At the GGA-PBEsol level, the (010) facet of HfTa2Nb2C5 (Cm) (6.7 Å thick) shows a DOS within ~0.2 eV of E_F of 0.301 states/eV per atom.

According to GGA-PBE, PtBi2 (I4/mmm) has a DOS within ~0.2 eV of E_F of 0.466 states/eV per atom, a Fermi velocity averaged over the Fermi surface of 7.158 10⁵ m/s, a Hill-averaged shear modulus G_H of 13.71 GPa, a polycrystalline Young's modulus (Hill) of 37.79 GPa, a c11 of 79.77 GPa and a c12 of 60.50 GPa.

According to r2SCAN+SOC, the (0001) facet of Ni2In3 (P-3m1) (16.1 Å thick) has a DOS within ~0.2 eV of E_F of 0.365 states/eV per atom.

According to GGA-PBE, the (110) facet of Ti2SnN3Br (P4/mmm) (8.6 Å thick) has a DOS within ~0.2 eV of E_F of 0.280 states/eV per atom.

According to GGA-PBEsol, NiCo2SiGe (P3m1) has a DOS within ~0.2 eV of E_F of 0.792 states/eV per atom.

According to GGA-PBE, the (11-20) facet of Ni2AsBi (P-6m2) (3.8 Å thick) has a DOS within ~0.2 eV of E_F of 0.624 states/eV per atom.

According to DFT-LDA, the (110) facet of ordered CoGa0.5Al0.5 (P4/mmm) (8.0 Å thick) has a DOS within ~0.2 eV of E_F of 0.738 states/eV per atom.

At the GGA-PBE level, the (001) facet of TiW (P2_1/m) (20.5 Å thick) shows a DOS within ~0.2 eV of E_F of 1.259 states/eV per atom.

According to GGA-PBE, the (010) surface of TiSi (Cmmm) (8.4 Å film) has a DOS within ~0.2 eV of E_F of 0.867 states/eV per atom.

At the PW91 level, Ni3Fe (I4/mmm) shows a DOS within ~0.2 eV of E_F of 0.959 states/eV per atom, a Fermi velocity averaged over the Fermi surface of 2.497 10⁵ m/s, a spin polarization ratio near the Fermi energy of -67.98 % and a maximum local spin moment of 2.751 Bohr magnetons. Experimentally, Ni3Fe (Pm-3m) has an ordered moment of 3 μB (for Fe, ordered alloy, approximate value, neutron scattering).

According to r²SCAN, the (010) surface of PtPdSi2 (Pmc21) (6.0 Å film) has a DOS within ~0.2 eV of E_F of 0.499 states/eV per atom.

According to GGA-PBE, the (010) facet of Mo3Al (Immm) (6.6 Å thick) has a DOS within ~0.2 eV of E_F of 0.907 states/eV per atom.

According to optB86b-vdW, LiBi (P4/mmm) has a DOS within ~0.2 eV of E_F of 0.330 states/eV per atom and a Fermi velocity averaged over the Fermi surface of 13.04 10⁵ m/s.

According to DFT-LDA, the (11-20) facet of diyttrium carbide electride (R-3m) (10.7 Å thick) has a DOS within ~0.2 eV of E_F of 0.896 states/eV per atom.

At the DFT-LDA level, VFeCoAl (F-43m) shows a DOS within ~0.2 eV of E_F of 0.953 states/eV per atom, a Fermi velocity averaged over the Fermi surface of 1.633 10⁵ m/s, a spin polarization ratio near the Fermi energy of 53.38 % and a maximum local spin moment of 0.496 Bohr magnetons.

At the GGA-PBEsol level, the (100) facet of petříčekite (copper diselenide) (12.5 Å thick) shows a DOS within ~0.2 eV of E_F of 0.464 states/eV per atom.

At the DFT-LDA level, VS2 (P-3m1) shows a DOS within ~0.2 eV of E_F of 0.654 states/eV per atom and a Fermi velocity averaged over the Fermi surface of 3.591 10⁵ m/s.

At the DFT-LDA level, InSbTe3 (R3m) (remark: doubtful) shows a DOS within ~0.2 eV of E_F of 0.180 states/eV per atom.

According to PBE+D3(BJ), a sheet of HfZr2SnSe8 (C2/m) (2L) has a DOS within ~0.2 eV of E_F of 0.090 states/eV per atom.

At the WC level, AgAl5 (C2/m) shows a DOS within ~0.2 eV of E_F of 0.358 states/eV per atom.

According to r2SCAN+rVV10, TlGaSeTe (P-3m1) has a DOS within ~0.2 eV of E_F of 0.098 states/eV per atom.

At the r²SCAN level, a (010) film of WMo2 (approximately 9 Å thick, {110} in cubic notation, with rhenium replacing the outermost molybdenum) shows a DOS within ~0.2 eV of E_F of 0.837 states/eV per atom.

According to LDA (VWN), bismuth-I (remark: doubtful) has a DOS within ~0.2 eV of E_F of 0.081 states/eV per atom.

At the DFT-LDA level, the (110) facet of V2CN (P4/mmm) (8.3 Å thick) shows a DOS within ~0.2 eV of E_F of 0.769 states/eV per atom.

At the GGA-PBE level, a (100) film of TiMoSi2 (film thickness ~8 Å, plane indexed on the ordered lattice, Hf replacing the outermost Ti atoms) shows a DOS within ~0.2 eV of E_F of 0.618 states/eV per atom.

At the GGA-PBE level, the (100) surface of PtNiGeSi (Pmn21) (7.1 Å film) shows a DOS within ~0.2 eV of E_F of 0.456 states/eV per atom.

At the DFT-LDA level, Pt2GeSi (P21/m) shows a DOS within ~0.2 eV of E_F of 0.250 states/eV per atom.

According to GGA-PBE, the (11-20) facet of YGa2 (P6/mmm) (6.3 Å thick) has a DOS within ~0.2 eV of E_F of 0.823 states/eV per atom.

According to r²SCAN, L12 ScIr3 (Pm-3m) has a DOS within ~0.2 eV of E_F of 0.960 states/eV per atom and a Fermi velocity averaged over the Fermi surface of 4.159 10⁵ m/s.

At the DFT-LDA level, Zr2CN (R-3m) shows a DOS within ~0.2 eV of E_F of 0.261 states/eV per atom and a Fermi velocity averaged over the Fermi surface of 7.962 10⁵ m/s.

At the GGA-PBE level, the (11-20) facet of Sr2N (strontium subnitride) (R-3m) (9.5 Å thick) shows a DOS within ~0.2 eV of E_F of 0.394 states/eV per atom.

At the DFT-LDA level, a (001) film of TaC (tantalum monocarbide) (thickness ≈ 9 Å, Zr substituted for the outermost Ta) shows a DOS within ~0.2 eV of E_F of 0.248 states/eV per atom.